First-principles data

When RbLiBr2 (Immm) is calculated with HSE06 hybrid DFT, the computed minimum vertical band gap is 5.412 eV.
When AlRu<sub>2</sub>Sc<sub>2</sub> (Immm) ((001) biaxial strain, ε = +0.8%) is calculated with r2SCAN meta-GGA (remark: without LO-TO splitting), the highest optical phonon frequency at Γ is 354 cm^-1.